Simulation summary

[Boltzmann equation in r2SCAN] HoAl₃(BO₃)₄ (space group R32): r2SCAN BTE coherent share of κ_lat at 300 K = 6.06 %, highest-to-lowest directional ratio of lattice thermal conductivity κ_l at 300 K obtained by solving the BTE with r2SCAN force constants = 1.05, worst-direction phonon thermal conductivity k_ph at 300 K (Boltzmann transport, r2SCAN) = 9.72 W/(m·K), mean ratio of phonon line width to phonon frequency at 300 K (DFT-BTE, r2SCAN) = 1.04 %, average lattice thermal conductivity at 300 K (r2SCAN) = 9.87 W/(m·K)
[HSE] Cd8TeS7 (space group F-43m): calculated electronic band gap = 1.66 eV
[HSE06 with spin-orbit coupling] Ge₄As₂Te₇ (space group R-3m): E_inv (HSE06, negative for inverted bands) = 0.25 eV, HSE06+SOC band gap = 0.25 eV, HSE06 topological band gap = 0.00 eV
[r²SCAN] Li₇NbO₆ (lithium niobium oxide) (space group R3): calculated electronic band gap = 4.27 eV
[r²SCAN] PbSi₃O₈ (space group P3₂21): mass density = 4.16 g/cm^3, E_hull (compound itself excluded from the hull) = 118 meV/atom, cohesive energy (E_coh) = 5.69 eV/atom
[r2SCAN+rVV10] ThSbSe (space group P4/nmm): cell volume per atom = 26.7 A^3/atom
[r2SCAN+U] RaCaCrF7 (space group P21/c) (remark: the magnetic order is undecided): net spin moment = 0.30 μ_B/atom
[r2SCAN+U] LaCu₂O₄ (lanthanum copper oxide) (space group C2/c): mass density = 6.49 g/cm^3, E_hull (compound itself excluded from the hull) = -21 meV/atom
[r2SCAN+rVV10] Ge₂SiSe₆ (space group C2/c): modulus of rigidity = 15 GPa, Young's modulus = 37 GPa
[HSE] CaMg₃O₄ (calcium magnesium oxide) (space group Pm-3m): calculated electronic band gap = 5.29 eV
[r2SCAN's bands fitted to HSE06's (with spin-orbit coupling)] Cd₂SiS₄ (space group I-4), temperature: 600, bands: hse06, carriers: electrons, doping: 19: E_g used (HSE06+SOC) = 3.07 eV
[r2SCAN+U+rVV10] BaTmCo₄O₇ (barium thulium cobalt oxide) (space group P1) (remark: 4f levels left out): calculated direct band gap = 0.92 eV
[r²SCAN] Y2Mn5Co12 (space group R-3m): cell volume per atom = 13.5 A^3/atom
[r²SCAN] Nb5Si2As (space group I4/mcm): bulk modulus = 201 GPa
[Eliashberg theory (on r2SCAN's linear response, with PBEsol's spin-orbit correction)] GeSbTe3 (space group R3m): linear specific heat coefficient γ_el (r2SCAN, incl. any SOC correction) = 9.28 mJ/(mol K²), r2SCAN superconducting critical temperature from the anisotropic Eliashberg equations with any spin–orbit coupling (SOC) correction applied = 1.2 K, λ_ep = 0.59, isotropic Eliashberg T_c = 1.1 K, r2SCAN London penetration depth λ_L in the clean limit, including any SOC correction = 71 nm, intrinsic coherence length ξ_0 (r²SCAN, SOC-corrected where applicable) = 434 nm
[r2SCAN+rVV10] Er₃GaS₆ (erbium gallium sulfide) (space group Cmc2₁), (2 2 1) slab: surface energy σ = 0.76 J m⁻²
[r2SCAN+rVV10] SrZn₂Sb₂ (strontium zinc antimonide) (space group P-3m1): bulk modulus = 50 GPa
[r²SCAN] Fe₅Ge (iron germanide) (space group P-3m1): E_form = -0.05 eV/atom
[r2SCAN+rVV10] LaRhBi2 (space group P4/nmm), (001) surface: surface energy σ = 0.90 J m⁻²
[r²SCAN] TaZn₂Al intermetallic (space group P4/mmm): net spin moment = 0.00 μ_B/atom
[r2SCAN+U] MgNiP₄O₁₂ (space group C2/c): cell volume per atom = 11.7 A^3/atom
[r²SCAN] EuIrZn₂ intermetallic (space group Cmcm): calculated electronic band gap = 0.00 eV
[r2SCAN+rVV10] AgTe5 (space group Cmcm), (023) surface: vacuum work function = 5.10 eV
[GGA-PBEsol] Cu₂HgSnSeS₃ (space group Cm), temperature: 300: four-phonon scattering fraction for heat-carrying phonons at 300 K (BTE, PBEsol) = 27.8 %, MFP above which phonons contribute half of κ_L at 300 K from the Boltzmann transport equation with PBEsol = 71.4 nm
[r²SCAN] La₂BiO₂ (lanthanum bismuth oxide) (space group I4/mmm): reflectivity difference ΔR between polarisations at λ = 555 nm = 24 points
[r²SCAN] BeGa₂Te₄ (beryllium gallium telluride) (space group I-4), (1 0 0) slab: ionization energy = 5.39 eV
[r²SCAN] Ti₂CdC MAX phase: net spin moment = 0.00 μ_B/atom
[r2SCAN+rVV10, from the Fermi surface] ZrBi2 (space group Pnnm): mean plasma frequency = 1.53 eV
[r2SCAN+rVV10, from the optical spectrum] Ta11W5 (space group Pm): ω_p,intra = 7.23 eV
[r²SCAN] AlB₂ (aluminum boride) (space group P6/mmm): electrical resistivity of a square nanowire 8 nm wide at 300 K (r2SCAN, with any SOC correction) = 12.4 μΩ cm, electron mean free time in the Drude model at 300 K = 14.6 fs, electrical resistivity due to phonon scattering at 77 K in the Ziman approximation, using r2SCAN with any correction for spin-orbit interaction = 0.11 μΩ cm, plasma energy ħω_p (r2SCAN) = 9.19 eV, (1/ρ)(dρ/dT) of the phonon-limited resistivity at 300 K in r2SCAN with any SOC correction = 0.551 % per K, r2SCAN electrical resistivity anisotropy ratio (max/min, including any SOC correction) = 1.19
[r²SCAN] Cr₈Tc intermetallic (space group I4/mmm): calculated electronic band gap = 0.00 eV
[r²SCAN] LaRuGe₂ (lanthanum ruthenium germanide) (space group P2₁/m), (0 1 0) slab: vacuum work function = 3.75 eV